{"formula": "Li3Mn3Sb2", "sg": "Cm, No. 8", "xc": "r2SCAN", "K_0 [GPa]": 47}